Relaxed structures from a DFT study of an O vacancy near the interface of nitrided SiO2 on Si(001)

They can include metastable forms and reference structures, such as a clean host or a free molecule. Learned potentials proposed many of the starting structures, and made any amorphous part.

A periodic cell (H5N9O78Si169), relaxed in r2SCAN:
261
Lattice="12.1738 0 0 0 12.1738 0 0.1774 0.0424 29.7856" pbc="T T T"
O 0.752 5.753 0.131
O 4.857 9.837 0.156
O 7.209 2.56 0.298
Si 10.681 11.71 0.31
Si 1.599 0.277 0.354
Si 8.754 3.036 0.522
O 1.284 3.395 0.642
Si 4.033 5.37 0.552
Si 10.765 7.847 0.569
Si 6.356 10.355 0.598
Si 5.774 1.894 0.668
Si 8.491 6.959 0.694
Si 3.41 9.274 0.712
Si 0.074 6.323 1.556
Si 9.788 1.251 1.714
Si 1.407 2.192 1.746
Si 10.938 9.854 1.776
Si 4.854 3.651 1.904
Si 8.611 4.942 1.874
Si 3.748 7.282 1.867
Si 7.344 8.616 1.868
Si 6.098 0.019 2.004
Si 2.411 10.928 1.96
Si 11.636 1.829 3.095
Si 10.555 5.424 3.087
Si 1.835 6.746 3.124
Si 8.025 0.61 3.209
Si 6.739 4.312 3.197
Si 5.555 7.91 3.229
Si 9.16 9.263 3.219
Si 0.583 10.29 3.232
Si 3.076 2.959 3.252
Si 4.233 11.632 3.3
Si 9.853 7.317 4.44
Si 0.029 0.013 4.526
Si 7.377 2.465 4.536
Si 11.052 3.636 4.523
Si 2.427 4.874 4.489
Si 6.146 6.1 4.596
Si 1.246 8.501 4.584
Si 4.897 9.75 4.567
Si 8.579 11.012 4.643
Si 3.698 1.237 4.693
Si 9.205 3.073 5.896
Si 0.658 4.27 5.918
Si 4.269 5.484 5.884
Si 8.023 6.719 5.87
Si 11.597 7.912 5.92
Si 3.083 9.129 5.929
Si 6.724 10.375 5.937
Si 1.831 0.613 5.956
Si 5.572 1.856 5.955
Si 10.423 11.602 5.959
Si 6.141 0.018 7.313
Si 9.802 1.26 7.292
Si 1.257 2.462 7.301
Si 4.915 3.689 7.284
Si 8.6 4.906 7.268
Si 0.043 6.097 7.284
Si 3.69 7.299 7.284
Si 7.375 8.532 7.26
Si 11.018 9.747 7.293
Si 2.471 10.953 7.294
Si 7.982 0.627 8.649
Si 6.751 4.315 8.632
Si 5.537 7.917 8.627
Si 9.182 9.149 8.648
Si 11.614 1.864 8.669
Si 3.09 3.071 8.656
Si 10.405 5.514 8.658
Si 1.867 6.708 8.66
Si 0.667 10.336 8.67
Si 4.299 11.58 8.652
Si 3.684 1.236 10.004
Si 7.367 2.471 9.975
Si 11.028 3.704 10.018
Si 2.504 4.904 10.04
Si 6.153 6.128 10.033
Si 9.789 7.335 10.035
Si 4.903 9.738 10.002
Si 8.578 10.971 10.013
Si 0.059 12.184 9.999
Si 1.26 8.515 10.053
Si 5.529 1.862 11.314
Si 9.191 3.1 11.339
Si 6.733 10.351 11.35
Si 1.869 0.614 11.383
Si 0.677 4.294 11.399
Si 4.328 5.551 11.418
Si 7.973 6.727 11.416
Si 11.599 7.935 11.427
Si 3.087 9.132 11.411
Si 10.42 11.569 11.36
Si 9.839 1.268 12.642
Si 6.086 0.02 12.652
Si 1.306 2.455 12.737
Si 4.988 3.689 12.697
Si 8.591 4.881 12.766
Si 12.217 6.1 12.783
Si 3.718 7.365 12.85
Si 7.346 8.562 12.769
Si 10.992 9.776 12.793
Si 2.426 10.951 12.768
Si 7.961 0.674 13.878
Si 3.189 3.072 14.037
Si 11.641 1.833 14.071
Si 6.773 4.267 14.135
Si 9.155 9.183 14.145
Si 4.276 11.568 14.059
Si 10.413 5.431 14.16
Si 1.836 6.741 14.169
Si 5.577 7.991 14.225
Si 0.612 10.371 14.214
Si 8.53 11.151 15.338
Si 3.761 1.244 15.396
Si 7.409 2.377 15.385
Si 2.531 4.853 15.402
Si 9.773 7.284 15.439
Si 11.035 3.584 15.534
Si 6.172 6.061 15.53
Si 12.185 0.068 15.555
Si 1.194 8.541 15.611
Si 4.972 9.899 15.581
Si 10.111 0.038 16.724
Si 5.754 1.306 16.651
Si 9.343 2.45 16.73
Si 0.883 3.882 16.739
Si 6.626 11.251 16.734
Si 1.873 0.934 16.753
Si 4.185 5.831 16.763
Si 7.919 6.963 16.819
Si 3.199 8.903 16.827
Si 11.398 8.087 16.901
H 10.802 9.453 16.967
O 3.715 7.369 17.056
O 7.272 8.5 17.07
O 1.396 2.417 17.304
H 5.583 1.878 18.015
O 0.738 4.893 18.008
O 2.357 12.171 18.016
O 8.963 3.258 18.162
O 4.293 5.197 18.268
N 9.968 11.386 18.277
O 0.431 10.511 18.37
N 7.2 10.839 18.399
N 3.027 9.508 18.466
Si 7.069 9.133 18.566
Si 1.97 10.817 18.824
Si 8.45 6.723 19.141
O 5.596 8.747 19.075
Si 8.485 11.712 19.145
Si 11.258 7.492 19.25
Si 11.222 10.607 19.213
O 8.193 1.14 19.364
O 8.178 8.333 19.461
Si 8.361 2.751 19.589
Si 0.89 5.247 19.577
Si 4.091 8.767 19.638
N 10.023 6.244 19.704
O 0.495 6.822 19.742
Si 3.861 5.621 19.782
O 7.308 5.894 19.904
O 3.726 7.226 19.98
O 6.92 3.348 20.075
O 2.391 4.993 20.105
N 11.015 9.045 20.051
O 11.934 4.38 20.357
O 1.962 11.052 20.421
O 11.376 11.719 20.404
Si 10.415 4.839 20.741
O 8.789 11.187 20.655
Si 6.599 4.778 20.84
O 4.984 4.989 20.754
N 9.41 3.359 20.858
O 4.061 9.667 20.993
Si 10.135 11.688 21.447
Si 2.92 10.618 21.648
Si 10.779 9.025 21.786
O 9.919 0.922 22.113
O 9.475 8.182 22.211
Si 9.364 2.406 22.347
O 10.495 5.375 22.292
O 3.46 11.998 22.287
O 10.523 10.498 22.442
O 12.08 8.466 22.575
O 2.178 9.758 22.783
O 7.89 2.191 23.037
O 5.839 0.527 23.056
Si 7.06 5.507 23.126
O 7.435 7.099 23.301
O 10.429 3.025 23.375
Si 4.301 0.363 23.541
O 5.487 5.399 23.455
O 0.457 4.481 23.614
Si 11.024 4.512 23.568
Si 8.704 8.071 23.64
Si 0.973 9.104 23.615
Si 6.999 1.191 23.976
O 2.947 5.212 24.007
O 3.873 1.822 24.14
O 7.915 4.686 24.263
O 8.349 9.542 24.279
O 7.89 12.158 24.531
Si 4.425 5.397 24.636
H 9.56 7.395 24.609
O 1.483 7.898 24.562
O 0.363 10.23 24.587
Si 1.614 4.646 24.72
O 4.135 11.45 24.732
O 10.41 5.026 24.967
Si 8.692 10.897 25.128
O 10.248 11.352 25.074
O 6.205 1.927 25.232
Si 4.652 2.455 25.445
O 4.576 6.785 25.448
O 1.885 3.287 25.543
O 4.7 4.077 25.539
Si 8.943 4.598 25.528
Si 11.633 10.871 25.746
O 5.314 9.408 25.835
O 1.165 5.664 25.872
Si 0.918 7.232 25.927
O 11.512 7.436 26.146
Si 4.334 10.677 26.12
O 9.01 3.113 26.184
Si 5.242 7.889 26.429
O 0.301 12.039 26.472
O 8.519 5.607 26.693
O 2.949 10.044 26.699
O 8.322 10.7 26.692
O 6.716 7.453 26.836
N 3.775 2.025 26.889
O 11.252 9.846 26.931
Si 2.291 2.913 27.067
O 1.651 7.831 27.22
O 9.228 8.115 27.187
O 4.857 11.739 27.245
Si 10.818 8.346 27.284
Si 8.12 6.972 27.432
O 10.783 1.512 27.458
Si 9.361 2.259 27.529
Si 12.218 0.84 27.742
H 7.247 1.306 27.665
O 1.15 1.995 27.709
O 4.249 7.967 27.71
Si 2.836 8.774 27.712
N 8.213 1.022 27.78
Si 4.202 0.831 28.045
O 2.34 4.218 28.052
Si 8.422 11.528 28.086
O 9.479 3.312 28.78
O 11.333 7.996 28.763
O 9.847 11.334 28.863
O 2.933 0.394 28.957
O 5.326 1.466 29.016
O 7.99 6.701 29.008
O 7.283 10.855 29.018
H 5.118 5.617 29.176
O 2.55 9.204 29.229
N 0.194 0.102 29.326
Si 2.094 4.681 29.605

A periodic cell (H5N9O78Si169, charge +2), relaxed in r2SCAN:
261
Lattice="12.1738 0 0 0 12.1738 0 0.1774 0.0424 29.7856" pbc="T T T"
O 4.95 9.766 0.124
O 0.773 5.743 0.165
O 7.231 2.596 0.305
Si 10.715 11.752 0.344
Si 1.625 0.29 0.372
Si 8.778 3.054 0.591
O 1.376 3.362 0.588
Si 4.076 5.372 0.576
Si 10.831 7.886 0.631
Si 6.414 10.352 0.615
Si 5.802 1.907 0.674
Si 3.505 9.206 0.696
Si 8.544 7.011 0.809
Si 0.111 6.324 1.594
Si 9.804 1.264 1.758
Si 1.444 2.207 1.753
Si 10.973 9.893 1.818
Si 4.881 3.648 1.922
Si 8.636 4.96 1.924
Si 3.807 7.264 1.918
Si 2.452 10.882 1.901
Si 6.122 0.021 2
Si 7.396 8.659 1.952
Si 11.669 1.845 3.105
Si 10.59 5.43 3.118
Si 1.874 6.74 3.149
Si 8.041 0.602 3.23
Si 6.759 4.31 3.223
Si 0.64 10.292 3.234
Si 3.1 2.96 3.265
Si 5.601 7.908 3.275
Si 9.212 9.293 3.278
Si 4.25 11.61 3.277
Si 0.07 0.017 4.523
Si 7.395 2.456 4.549
Si 11.076 3.635 4.543
Si 2.452 4.866 4.507
Si 9.884 7.32 4.465
Si 6.173 6.088 4.626
Si 1.274 8.498 4.594
Si 4.916 9.749 4.58
Si 3.715 1.215 4.68
Si 8.602 11.026 4.683
Si 9.225 3.06 5.904
Si 0.682 4.259 5.93
Si 4.289 5.47 5.898
Si 8.052 6.704 5.885
Si 11.628 7.906 5.933
Si 3.105 9.12 5.938
Si 1.857 0.603 5.96
Si 5.585 1.832 5.951
Si 6.743 10.363 5.952
Si 10.462 11.604 5.965
Si 9.825 1.25 7.297
Si 1.276 2.446 7.303
Si 4.926 3.662 7.281
Si 8.617 4.886 7.276
Si 0.061 6.083 7.288
Si 3.703 7.284 7.286
Si 7.39 8.512 7.266
Si 11.036 9.74 7.295
Si 2.484 10.938 7.295
Si 6.154 12.175 7.318
Si 7.999 0.604 8.644
Si 6.761 4.284 8.626
Si 5.549 7.892 8.622
Si 9.2 9.125 8.644
Si 4.313 11.554 8.648
Si 11.634 1.846 8.669
Si 3.105 3.045 8.655
Si 10.423 5.493 8.657
Si 1.882 6.685 8.656
Si 0.682 10.319 8.669
Si 3.692 1.203 9.992
Si 7.371 2.44 9.969
Si 11.04 3.681 10.012
Si 2.51 4.877 10.03
Si 6.153 6.095 10.018
Si 9.805 7.308 10.033
Si 1.265 8.487 10.04
Si 4.906 9.706 9.993
Si 8.584 10.939 10.001
Si 0.066 12.162 9.994
Si 5.529 1.821 11.305
Si 9.199 3.064 11.319
Si 6.733 10.323 11.333
Si 10.425 11.524 11.342
Si 1.882 0.578 11.368
Si 0.687 4.261 11.389
Si 4.33 5.513 11.403
Si 7.973 6.694 11.391
Si 11.62 7.899 11.427
Si 3.086 9.094 11.393
Si 9.826 1.218 12.608
Si 6.067 12.148 12.646
Si 1.318 2.419 12.713
Si 4.979 3.648 12.678
Si 8.592 4.849 12.733
Si 7.346 8.527 12.736
Si 2.412 10.901 12.744
Si 12.237 6.058 12.784
Si 3.704 7.321 12.829
Si 10.998 9.736 12.783
Si 7.947 0.633 13.851
Si 11.648 1.754 14.002
Si 3.192 3.028 14.032
Si 4.242 11.507 14.043
Si 6.779 4.206 14.092
Si 10.407 5.402 14.124
Si 9.147 9.143 14.111
Si 1.857 6.679 14.194
Si 5.557 7.97 14.173
Si 0.618 10.316 14.21
Si 8.502 11.096 15.299
Si 3.717 1.183 15.368
Si 7.394 2.332 15.367
Si 11.036 3.516 15.409
Si 6.205 6.039 15.439
Si 9.765 7.253 15.413
Si 2.559 4.782 15.457
Si 12.168 12.189 15.53
Si 1.176 8.471 15.619
Si 4.923 9.825 15.566
Si 5.714 1.239 16.592
Si 9.384 2.382 16.624
Si 1.83 0.9 16.743
Si 0.818 3.818 16.676
Si 4.286 5.809 16.719
Si 6.577 11.195 16.666
Si 10.082 12.159 16.672
Si 7.89 6.966 16.758
Si 3.166 8.808 16.843
Si 11.345 8.09 16.894
H 10.783 9.469 16.91
O 7.213 8.482 17.039
O 3.692 7.26 17.185
O 1.347 2.384 17.309
O 0.503 4.877 17.887
H 5.496 1.73 17.976
O 2.31 12.132 18.009
O 9.113 3.206 18.073
N 9.895 11.371 18.247
O 4.681 5.238 18.412
O 0.359 10.498 18.413
N 7.108 10.811 18.358
Si 6.973 9.114 18.529
N 2.95 9.458 18.468
Si 1.909 10.791 18.825
O 5.506 8.667 19.03
Si 8.3 6.714 19.081
Si 8.395 11.697 19.079
Si 11.104 7.521 19.241
Si 11.133 10.626 19.22
O 8.092 1.137 19.274
O 6.726 3.357 19.326
Si 8.282 2.749 19.379
Si 0.659 5.214 19.444
O 8.046 8.302 19.459
Si 5.973 4.738 19.574
Si 4.022 8.755 19.629
N 9.85 6.258 19.683
O 0.324 6.781 19.715
Si 3.664 5.639 19.824
O 7.071 5.874 19.79
O 2.226 4.954 19.853
O 3.61 7.212 20.044
N 10.895 9.063 20.072
O 11.737 4.331 20.249
O 1.943 11.038 20.424
O 11.26 11.758 20.399
O 8.674 11.178 20.595
O 4.786 4.825 20.693
Si 10.231 4.847 20.673
N 9.119 3.431 20.77
O 4.046 9.638 20.984
Si 9.984 11.736 21.406
Si 2.908 10.596 21.638
Si 10.676 9.091 21.806
O 9.642 0.977 22.007
O 10.421 5.384 22.213
Si 9.171 2.485 22.265
O 9.386 8.239 22.305
O 3.507 11.948 22.279
O 10.394 10.576 22.433
O 11.991 8.57 22.595
O 2.17 9.721 22.764
O 5.889 0.51 23.103
O 7.749 2.401 23.07
O 10.331 3.045 23.233
O 5.59 5.332 23.261
Si 4.346 0.278 23.546
Si 10.942 4.512 23.48
O 0.39 4.455 23.568
O 7.271 7.5 23.607
Si 0.93 9.162 23.612
Si 8.699 8.318 23.77
Si 6.99 1.294 24.007
O 2.879 5.35 23.967
O 3.844 1.706 24.161
Si 6.679 6.147 24.166
O 8.407 9.808 24.309
Si 4.411 5.257 24.386
O 8.039 0.232 24.562
O 1.383 7.923 24.551
O 0.417 10.333 24.583
Si 1.53 4.678 24.685
H 9.505 7.585 24.741
O 4.221 11.321 24.7
O 7.678 5.135 24.881
O 10.316 5.067 24.857
O 10.362 11.514 25.126
O 5.252 6.635 25.155
Si 8.795 11.13 25.177
O 6.166 1.947 25.275
Si 4.601 2.397 25.441
O 4.636 4.034 25.366
O 1.931 3.365 25.517
Si 9.022 4.777 25.782
O 1.002 5.683 25.799
Si 11.738 10.988 25.777
Si 0.809 7.258 25.912
O 5.474 9.389 25.899
Si 4.413 10.636 26.133
O 11.431 7.528 26.209
O 9.022 3.256 26.312
Si 5.46 7.853 26.391
O 0.427 12.141 26.494
O 3.068 9.906 26.665
O 8.379 10.854 26.703
O 6.918 7.402 26.817
N 3.763 2.073 26.906
O 8.996 5.798 27.01
O 11.379 9.957 26.962
Si 2.294 2.998 27.075
O 1.633 7.775 27.182
O 4.84 11.765 27.219
O 10.799 1.537 27.436
O 4.233 7.64 27.388
O 9.274 8.37 27.411
Si 10.884 8.499 27.392
Si 9.402 2.319 27.612
Si 8.297 7.112 27.617
Si 2.912 8.604 27.623
O 1.132 2.123 27.724
Si 12.252 0.917 27.77
N 8.24 1.102 27.864
H 7.274 1.407 27.864
O 2.371 4.322 28.022
Si 4.207 0.86 28.052
Si 8.462 11.604 28.141
O 11.45 8.102 28.833
O 2.931 0.429 28.941
O 9.57 3.338 28.872
O 9.889 11.373 28.89
O 5.355 1.48 29.005
O 7.325 10.875 29.026
O 7.941 6.858 29.142
H 5.164 5.628 29.203
O 2.753 8.985 29.155
N 0.217 0.162 29.341
Si 2.136 4.707 29.612

A periodic cell (H5N9O78Si169, charge +2), relaxed in HSE06:
261
Lattice="12.1738 0 0 0 12.1738 0 0.1774 0.0424 29.7856" pbc="T T T"
O 4.958 9.763 0.143
O 0.759 5.732 0.187
O 7.226 2.599 0.329
Si 1.621 0.3 0.377
Si 10.715 11.765 0.351
Si 8.771 3.058 0.606
O 1.365 3.356 0.608
Si 4.059 5.37 0.596
Si 10.825 7.894 0.647
Si 6.417 10.356 0.628
Si 5.796 1.911 0.684
Si 3.51 9.205 0.7
Si 8.548 7.011 0.826
Si 0.102 6.327 1.607
Si 9.801 1.269 1.771
Si 1.436 2.204 1.771
Si 10.968 9.903 1.825
Si 4.877 3.649 1.934
Si 8.633 4.961 1.941
Si 3.8 7.266 1.93
Si 2.449 10.883 1.897
Si 6.116 0.025 2.01
Si 7.393 8.66 1.96
Si 11.663 1.847 3.119
Si 10.586 5.434 3.128
Si 8.037 0.603 3.236
Si 6.754 4.312 3.232
Si 1.867 6.745 3.158
Si 0.639 10.296 3.236
Si 3.097 2.96 3.274
Si 5.597 7.909 3.281
Si 9.209 9.297 3.282
Si 4.242 11.611 3.28
Si 0.067 0.016 4.527
Si 11.075 3.638 4.55
Si 2.449 4.869 4.51
Si 9.879 7.324 4.466
Si 7.391 2.457 4.553
Si 6.168 6.09 4.632
Si 1.269 8.503 4.598
Si 4.912 9.751 4.58
Si 3.71 1.214 4.686
Si 8.597 11.027 4.688
Si 9.222 3.063 5.905
Si 0.681 4.261 5.933
Si 4.284 5.471 5.899
Si 8.049 6.706 5.885
Si 11.622 7.91 5.933
Si 3.102 9.121 5.937
Si 1.853 0.603 5.962
Si 5.582 1.831 5.952
Si 6.738 10.364 5.951
Si 10.459 11.605 5.965
Si 9.822 1.252 7.294
Si 1.274 2.446 7.302
Si 4.922 3.663 7.279
Si 8.613 4.888 7.274
Si 0.058 6.086 7.284
Si 3.699 7.285 7.283
Si 7.386 8.513 7.262
Si 11.032 9.741 7.294
Si 2.482 10.938 7.293
Si 6.151 12.175 7.316
Si 7.998 0.605 8.638
Si 6.757 4.284 8.62
Si 5.545 7.892 8.617
Si 9.196 9.125 8.639
Si 4.31 11.553 8.643
Si 11.631 1.847 8.664
Si 3.102 3.045 8.651
Si 10.42 5.494 8.652
Si 1.879 6.685 8.651
Si 0.68 10.319 8.664
Si 3.69 1.203 9.984
Si 7.369 2.441 9.961
Si 11.038 3.683 10.003
Si 2.507 4.877 10.023
Si 6.15 6.095 10.011
Si 9.802 7.308 10.025
Si 1.262 8.487 10.031
Si 4.903 9.705 9.985
Si 8.581 10.94 9.992
Si 0.066 12.163 9.984
Si 5.528 1.82 11.294
Si 9.197 3.066 11.307
Si 6.73 10.322 11.32
Si 10.425 11.524 11.327
Si 1.881 0.578 11.358
Si 0.684 4.262 11.38
Si 4.327 5.513 11.393
Si 7.971 6.693 11.38
Si 11.617 7.898 11.415
Si 3.083 9.092 11.382
Si 9.826 1.218 12.588
Si 6.065 12.145 12.631
Si 1.317 2.419 12.7
Si 4.978 3.647 12.664
Si 8.591 4.849 12.721
Si 7.343 8.528 12.72
Si 2.409 10.9 12.729
Si 12.233 6.059 12.772
Si 3.701 7.32 12.816
Si 10.999 9.736 12.765
Si 7.95 0.629 13.828
Si 11.645 1.754 13.983
Si 3.192 3.025 14.016
Si 4.241 11.502 14.025
Si 6.778 4.204 14.076
Si 10.404 5.403 14.112
Si 9.148 9.143 14.088
Si 1.854 6.68 14.179
Si 5.556 7.968 14.155
Si 0.617 10.314 14.193
Si 3.716 1.177 15.348
Si 7.394 2.323 15.339
Si 8.507 11.095 15.273
Si 11.034 3.512 15.391
Si 2.557 4.782 15.435
Si 6.205 6.04 15.419
Si 9.765 7.262 15.393
Si 4.924 9.821 15.545
Si 12.168 12.19 15.505
Si 1.174 8.472 15.604
Si 5.719 1.225 16.559
Si 9.38 2.374 16.599
Si 6.585 11.185 16.633
Si 10.083 12.158 16.647
Si 1.828 0.896 16.721
Si 0.819 3.812 16.655
Si 4.282 5.812 16.698
Si 7.886 6.976 16.733
Si 3.167 8.81 16.828
Si 11.339 8.105 16.875
H 10.782 9.488 16.882
O 7.191 8.478 17.022
O 3.691 7.262 17.16
O 1.349 2.38 17.28
H 5.508 1.72 17.941
O 0.51 4.867 17.867
O 9.102 3.198 18.043
O 2.298 12.126 17.985
N 9.9 11.377 18.223
N 7.117 10.811 18.322
O 4.67 5.233 18.389
O 0.358 10.485 18.409
Si 6.965 9.119 18.509
N 2.947 9.46 18.452
Si 1.906 10.792 18.811
O 5.5 8.698 19.025
Si 8.396 11.702 19.046
Si 8.294 6.715 19.05
O 8.089 1.139 19.243
Si 11.088 7.522 19.222
Si 11.126 10.621 19.202
O 6.718 3.353 19.301
Si 8.275 2.748 19.352
Si 0.652 5.216 19.42
O 8.033 8.297 19.433
Si 5.964 4.732 19.544
Si 4.015 8.76 19.617
O 7.063 5.867 19.74
N 9.84 6.259 19.66
O 0.31 6.78 19.681
O 2.219 4.967 19.835
Si 3.661 5.64 19.8
O 3.616 7.211 20.015
N 10.876 9.061 20.055
O 11.729 4.337 20.222
O 1.951 11.051 20.406
O 11.257 11.752 20.379
O 8.671 11.186 20.561
N 9.111 3.433 20.743
O 4.784 4.826 20.665
Si 10.226 4.847 20.651
O 4.022 9.624 20.981
Si 9.976 11.741 21.375
Si 2.895 10.595 21.63
Si 10.652 9.1 21.789
O 9.639 0.984 21.965
Si 9.166 2.486 22.237
O 10.421 5.374 22.191
O 9.365 8.255 22.301
O 3.502 11.935 22.284
O 10.369 10.585 22.407
O 11.966 8.59 22.583
O 2.139 9.731 22.751
O 7.749 2.393 23.048
O 5.875 0.52 23.088
O 10.328 3.041 23.203
O 5.576 5.355 23.256
Si 4.342 0.271 23.547
Si 10.93 4.506 23.466
O 0.376 4.457 23.581
O 7.266 7.507 23.62
Si 0.9 9.18 23.603
Si 8.69 8.332 23.77
Si 6.979 1.298 23.99
O 2.868 5.364 23.969
O 3.828 1.689 24.169
Si 6.666 6.156 24.169
O 8.394 9.816 24.319
Si 4.4 5.266 24.38
O 1.341 7.943 24.547
O 8.014 0.233 24.558
O 0.393 10.353 24.572
Si 1.521 4.691 24.689
H 9.51 7.603 24.732
O 4.243 11.313 24.7
O 10.284 5.056 24.834
O 7.657 5.138 24.88
O 10.34 11.522 25.125
O 5.249 6.636 25.159
Si 8.776 11.141 25.182
O 6.155 1.957 25.251
O 4.625 4.033 25.342
Si 4.59 2.399 25.432
O 1.932 3.386 25.526
Si 9.002 4.778 25.776
O 1.005 5.703 25.797
Si 11.713 10.992 25.774
Si 0.793 7.275 25.913
O 5.472 9.388 25.922
Si 4.417 10.641 26.14
O 11.415 7.516 26.229
O 9.013 3.266 26.326
Si 5.45 7.85 26.4
O 0.395 12.137 26.505
O 3.072 9.915 26.669
O 8.369 10.879 26.712
N 3.765 2.09 26.907
O 6.894 7.393 26.852
O 11.354 9.947 26.944
O 8.981 5.803 26.997
Si 2.291 3.006 27.079
O 1.616 7.807 27.174
O 4.824 11.78 27.222
O 4.21 7.632 27.374
O 9.256 8.365 27.412
Si 10.865 8.497 27.398
O 10.796 1.563 27.451
Si 9.397 2.334 27.627
Si 8.287 7.105 27.627
Si 2.907 8.612 27.619
O 1.133 2.117 27.708
Si 12.242 0.924 27.775
N 8.239 1.117 27.882
H 7.275 1.421 27.891
O 2.359 4.314 28.045
Si 4.202 0.877 28.058
Si 8.462 11.619 28.154
O 11.422 8.119 28.846
O 9.559 3.348 28.889
O 9.89 11.392 28.898
O 2.93 0.456 28.954
O 5.349 1.491 29.012
O 7.337 10.888 29.049
H 5.138 5.631 29.219
O 7.962 6.843 29.155
O 2.769 8.983 29.154
N 0.214 0.178 29.348
Si 2.12 4.699 29.633
